Calculated properties

Formula  Space group  Case  Functional  Softest optical mode frequency at q = 0 (negative if unstable) [cm⁻¹]  Relative permittivity ε$_r$ (electronic contribution, averaged over directions)  n$_∞$ (orientational average)  Double refraction (n$_e$ − n$_o$)
Cd$_2$Sc$_3$InO$_8$  R$\bar{3}$m, #166  -3.6% (0001) biaxial strain  r²SCAN+D3(BJ)  86.62  4.206  2.051  0.072